| Formula | Symmetry | System | Functional | Remark | Result |
|---|---|---|---|---|---|
| monoclinic Li₃TaO₄(001) on top of cubic CdS(100) | - | - | r2SCAN+rVV10 | - | work of separation 0.765 J/m²; shortest distance across 2.21 Å; interface dipole 0.206 eV |
| rhombohedral KHoS₂(10-14) on top of hexagonal BeO(10-10) | - | - | r2SCAN+rVV10 with HSE06 band edges | 4f levels left out | valence offset (film less substrate) 2.26 eV; conduction offset (film less substrate) -4.16 eV |
| AlGaP₂ | P-4m2 | - | r2SCAN+rVV10 | - | bulk modulus 91 GPa |
| orthorhombic PtSi(011) on top of trigonal B₂O₃(01-11) | - | - | r2SCAN+rVV10 | this method failed a lab check: work of separation | work of separation 0.454 J/m² |
| Fm-3m NbN(100) on I-4 BPO4(100) | - | - | r2SCAN+rVV10 with HSE06 band edges | this method failed a lab check: a barrier's change between two metals on one substrate | electron barrier 3.15 eV; hole barrier 6.49 eV |
| P-6m2 WN(0001) on P-3m1 Ge2Sb2Te5(0001) | - | - | r2SCAN+rVV10 | - | shortest distance across 2.60 Å; interface dipole 0.626 eV |
| tetragonal YSi₂(001) on rhombohedral CdCN₂(01-12) | - | - | r2SCAN+rVV10 with HSE06 band edges | this method failed a lab check: a barrier's change between two metals on one substrate | electron barrier 1.66 eV; hole barrier 1.93 eV |
| hexagonal WS₂(0001) on top of monoclinic ScAl₃N₄(010) [wurtzite (11-20)] | - | - | r2SCAN+rVV10 with HSE06 band edges | - | valence offset (film less substrate) 0.686 eV; conduction offset (film less substrate) -2.85 eV |
| cubic Ni₃Ge(111) on top of face-centered cubic Al(111), fit 2 | - | - | r2SCAN+rVV10 | - | work of separation 3.35 J/m²; shortest distance across 2.33 Å; contact potential 0.851 eV |
| cubic Cu₃TaSe₄(110) on top of hexagonal LiO(11-20) | - | - | r2SCAN+rVV10 | - | work of separation 0.833 J/m²; shortest distance across 1.94 Å; interface dipole 0.729 eV |
| alpha-Ga₄GeO₈ | - | (20-1) facet | r²SCAN | - | surface energy 0.90 J/m² |
| body-centered cubic K(110) on top of cubic InP(110) | - | - | r2SCAN+rVV10 | - | shortest distance across 3.10 Å; interface dipole -1.63 eV |
| body-centered cubic W(110) on top of monoclinic La₂Si₂O₇(011) | - | - | r2SCAN+rVV10 | - | shortest distance across 2.05 Å; interface dipole 3.91 eV |
| γ-Mg₂GeO₄(110) on top of cubic MgRh₂O₄(110) | - | - | r2SCAN+rVV10 | - | work of separation 4.52 J/m²; shortest distance across 1.92 Å; interface dipole -0.391 eV |
| trigonal SiTe₂(0001) on top of trigonal PtSe₂(0001) | - | - | r2SCAN+rVV10 | - | work of separation 0.333 J/m²; shortest distance across 3.72 Å; contact potential -0.0283 eV |
| B₆Ni₃Y₂ | Cmmm | - | r²SCAN | - | density 6.03 g/cm³; energy above competing phases 8 meV/atom; cohesive energy 6.00 eV/atom; states at Fermi level 0.32 per eV per atom |